DFT results

Q: What does r²SCAN+rVV10 give for a surface O atom (bonded to 2 Hf, and to Cl of the adsorbate; 0.1 Å above the adsorbate-free surface's top heavy atom) beside intact adsorbed Cl2 on bare monoclinic HfO2(001) (coverage 0.95 per nm²) (remark: the surface is metastable, as it has a lower form; partly dissociated, with a bond stretched by over 18%; at best metastable, as a reacted form is lower; a bond of the surface opens)?
A: The shortest O–Hf bond length is 2.11 angstrom, the maximum bond distance r_max(O–Hf) is 2.23 angstrom and the r(O_surf–Cl_ads) is 1.89 angstrom.